Simulation summary

pseudomorphic Rh monolayer on Ru(0001) by PBEsol (remark: the added element's arrangement is assumed) => work function 5.18 eV
cubic W (tungsten) in Im-3m, Zn_W at the unstable stacking fault along the 1/2[11-1] slip path on (112) by r²SCAN => QTAIM charge of Zn in the site adjacent to the fault plane -0.14 e, distance between zinc and its closest atom, for Zn on the site nearest the fault plane 2.682 Å, Bader charge of Zn far from the fault 0.00 e, distance between Zn and its closest neighboring atom, far from the fault 2.764 Å, defect relaxation volume away from the fault, in the bulk-like region -1.7 Å³
gaseous LiH, name: lithium hydride by PBE0-D3(BJ)//ωB97X-D3(BJ) (remark: this method's mean absolute error is over its lab check's limit; more diffuse functions might bind the anion more) => adiabatic electron affinity (AEA) 0.44 eV
silicon adatom on a free-standing trigonal-prismatic (2H) WSe2 monolayer by r2SCAN+rVV10 (remark: the carrier is lower when delocalised; such values missed their lab check) => trap level Et − Ev (-1/0) 2.05 eV, trap depth Ec − Et (-1/0) -0.34 eV, CTL (0/-1) w.r.t. vacuum -3.30 eV
corundum (aluminum oxide), zinc on the aluminum site complexed with an interstitial hydrogen atom (Zn_Al–H_i), charge 0, atom: Zn with 6 O at 1.85 to 2.40 Å, part of the defect by r2SCAN ΔSCF (remark: such values missed their lab check, which had only other elements) => ΔEB(Zn 2p) relative to Zn_Al (q = -1) 0.90 eV, initial-state contribution to the Zn 2p core-level shift relative to substitutional Zn on the Al site in charge state -1 1.02 eV, Zn 2p XPS shift due to final-state effects (referenced to zinc substituting for aluminum in the -1 charge state) -0.12 eV
In2O3 in the amorphous phase, O atom (bonded to 4 In; 3.20 Å from the defect) at an O vacancy holding one H (charge +1; as H on metal; the missing O was bonded to 4 In; nearest metals In at 1.9 Å, In at 2.2 Å, In at 2.3 Å, In at 2.5 Å and In at 3.7 Å) by r²SCAN (remark: such values missed their lab check; a learned potential made the glass) => ¹⁷O quadrupolar coupling constant C_Q -2.05 MHz, electric field gradient asymmetry parameter 0.59
TiN(111) capped by 1 ML O in the next-layer N positions, with one in three O bearing H, reaction O-H* + HfCp2Cl2 → O-Hf(C5H5)Cl2* + CpH (HfCp2Cl2 = dichlorobis(cyclopentadienyl)hafnium), 0.93 nm² cell by rev-vdW-DF2//r2SCAN+rVV10 (remark: r2SCAN+rVV10 missed its lab check on barriers; a structure isn't fully relaxed; the path was followed in a higher electronic state) => energy barrier with respect to the adsorbed state 1.72 eV, transition-state energy relative to the separated reactants 0.78 eV
a-InGaZnO4 (low density, 5.53 g/cc), O atom (bonded to 1 In, 1 Ga and 2 Zn; to 1 In, 1 Ga and 1 Zn without the defect; 3.95 Å from the defect) at an O vacancy (charge +2; the missing O was bonded to 1 In and 3 Zn; nearest metals Zn at 2.1 Å, In at 2.2 Å, Zn at 2.7 Å, Zn at 2.8 Å and Ga at 3.3 Å) by r²SCAN (remark: such values missed their lab check; a learned potential made the glass) => ¹⁷O quadrupolar coupling constant C_Q -2.66 MHz, electric field gradient asymmetry parameter 0.47
CH2OH_ads → CH2_ads + OH_ads on Mo2N(001) (β phase, Mo/N surface termination) by harmonic transition-state theory on r2SCAN+rVV10//rev-vdW-DF2 (remark: the same calculation in rev-vdW-DF2 missed its lab check on barriers) => log10(k_rev/s⁻¹) at 300 °C, per site at unit coverages -1.9
2H-WS2 (P63/mmc) with Ta on 3.12% of the W sites (5.7×10²⁰ cm⁻³), bulk layered crystal, periodic array of neutral dopants, at the undoped r2SCAN+rVV10 lattice, no spin-orbit coupling by HSE06 on r2SCAN+rVV10 geometries (remark: not checked against measurements) => number of valence-band holes per acceptor 1, computed band gap Eg of the undoped host 1.576 eV
polar orthorhombic (Pca21) Hf0.25Zr0.75O2 with Gd on 12.5% of the cation sites and compensating vacancies on 3.12% of the O sites, stress-free, one quasi-random Zr21Hf7Gd4O62 cell, single domain, axis 1 the long one and 3 along the polarization as counted from fluorite by r²SCAN (remark: not checked against measurements; the polar phase is strongly distorted; a more distorted form of the stress-free polar phase is lower; uncertain, as one strain is very soft; linear only in small strains; functionals disagree widely) => piezoelectric coefficient d33 -0.1 pm/V
(111)[1-10] symmetrical tilt grain boundary in C11b WSi2 by PBEsol (remark: not checked against measurements; the cut leaves faces that lie above the crystal's plain ones) => work of separation into two free surfaces 3.68 J m⁻²
tetragonal Lu2Au2In in P4/mbm, r2SCAN structure by r2SCAN + Boltzmann transport with a constant mean free path (remark: this method missed its lab check; the bands' parts of the mean Hall coefficient nearly cancel, so unequal scattering could change even its sign; so anisotropic that a polycrystal's value can lie far from the mean) => apparent carrier density 1/(e·abs(⟨RH⟩)) at 295 K 8.20 ×10²² cm⁻³, Hall mobility at 295 K divided by the mean free path in nm 0.481 cm²/(V s)
Al(CH3)2Cl2(a) → Al(CH3)2Cl(a) + Cl(a) on CoAl(110)-Al/Co by r2SCAN+rVV10//rev-vdW-DF2 (remark: this method puts whole depositions too far uphill; a bond is so stretched that an adsorbate may be little more than its pieces; a pose with a barely broken bond is lower; the slab's lower magnetic state isn't used) => reaction energy with each species adsorbed separately 0.18 eV
clean Si(001)-2×1 having a lone phosphorus atom in the subsurface position just under the site, reaction SiH3CH3(g) → SiH2CH3* + H* (dissociative adsorption) at the two atoms of one dimer (bare Si and bare Si), 2.36 nm² cell by r2SCAN+rVV10 (remark: this method missed its lab check on barriers) => activation energy with respect to the adsorbed reactant 0.26 eV, transition-state energy relative to the separated reactants -0.28 eV, reverse barrier 2.12 eV, overall energy barrier (largest rise from any state to a later one) 0.26 eV
gas-phase dissociation RuCp(SiH3)(CO) → RuCp(SiH3) + CO by PBE0-D3(BJ)//ωB97X-D3(BJ) (remark: not checked against measurements) => ΔE_diss(0 K) 2.98 eV
a-In-Zn-O (cation ratio In:Zn = 1:1), O atom (bonded to 1 In and 2 Zn; 3.49 Å from the defect) at interstitial H (charge -1; as a hydroxyl; nearest metals Zn at 2.5 Å, Zn at 2.6 Å, Zn at 2.7 Å, In at 2.8 Å and Zn at 3.0 Å) by r²SCAN (remark: not checked against measurements; a learned potential made the glass; it may ionize in a larger cell; metals trap two of the electrons, and in HSE06 such forms are almost never as stable as charge +1; includes a lasting rearrangement of the glass; without the cell's charged background, about 0.2 eV higher per unit of positive charge; with the core hole its sign may differ) => initial-state ΔBE(O 1s) vs. the O mean in the defect-free film -0.54 eV, defect-induced initial-state shift in the O 1s binding energy of the same atom -0.39 eV
In-Ga-Zn oxide (amorphous, 5:1:6 metal atomic ratio), In atom (bonded to 5 O; 3.02 Å from the defect) at interstitial H (charge -1; as a hydroxyl; nearest metals Zn at 2.4 Å, Ga at 2.5 Å, Zn at 2.6 Å, In at 2.8 Å and In at 3.0 Å) by r²SCAN (remark: not checked against measurements; a learned potential made the glass; it may ionize in a larger cell; metals trap two of the electrons, and in HSE06 such forms are almost never as stable as charge +1; without the cell's charged background, about 0.2 eV higher per unit of positive charge; with the core hole its sign may differ) => initial-state ΔBE(In 1s) vs. the In mean in the defect-free film 0.13 eV, defect-induced initial-state shift in the In 1s binding energy of the same atom 0.16 eV
neutral He atom interacting with a neutral Cd atom in vacuum, lowest electronic state found, relative to the separate atoms by scalar-relativistic LDA (remark: not checked against measurements) => interaction energy ΔE_int at 2.2 Å 0.341 eV, interaction energy ΔE_int at 2.4 Å 0.173 eV, interaction energy ΔE_int at 2.6 Å 0.080 eV, interaction energy ΔE_int at 2.8 Å 0.031 eV, interaction energy ΔE_int at 3 Å 0.006 eV, interaction energy ΔE_int at 3.25 Å -0.007 eV
gas-phase reaction MoOF4 + Si(OCH3)(OSiH3)3 → MoO(CH3O)F3 + SiF(OSiH3)3, second reactant: a molecular model of a methoxy group; surface modeled: silica by ωB97X-D3(BJ) => activation entropy at 298 K and 1 bar relative to the separated reactants on the singlet surface -230.6 J/(mol K), ΔZPVE from the separated reactants to the singlet TS 7.3 kJ mol⁻¹
O loss from IrOI2⁺ to give IrI2⁺ in the gas phase by ωB97M-V//ωB97X-D3(BJ) (remark: not checked against measurements; unsure, as CCSD(T) disagrees; a ground state's spin is unsure) => E_diss at 0 K 4.20 eV
vapor-phase ligand metathesis of RhCl(CO)2 with AlI3 giving RhI(CO)2 and AlClI2 by ωB97X-D3(BJ) => Rh–Cl bond distance (reacting bond, first reactant) 2.24 Å, Mayer bond order (MBO) of the reactive Rh–Cl bond in the first reactant 0.84, Rh partial charge in the first reactant (Hirshfeld scheme) 0.27 e, length of the aluminum–iodine bond that reacts in the second reactant 2.43 Å, Al–I Mayer bond order in the second reactant (reacting bond) 1.29, net atomic charge of Al in the second reactant from Hirshfeld analysis 0.35 e
beta-silicon nitride in P63/m, gold on the silicon site (AuSi), charge -3, Au relaxed off the site by HSE06 => Au–N distance (4th nearest N among the neighbors of Au and of its original site) 2.45 Å, radial force constant for the 4th shortest Au–N contact (counting N atoms neighbouring Au or its unrelaxed site) 2.0 eV/Å²
amorphous MoO3 surface bearing 4.1 OH groups per square nanometer, a model of the native oxide on Mo metal, tricarbonyl(trimethylenemethane)ruthenium adsorbed on a full inhibitor layer of 3-hexyne (bound by hexyne + H* → C6H11*; 2.7 per nm²), less one molecule per cell,, 1.46 nm² cell by optB88-vdW//r2SCAN+rVV10 (remark: not checked against measurements; one patch of a glass that a learned potential made) => energy change on adsorption of the intact molecule (negative if bound) -1.05 eV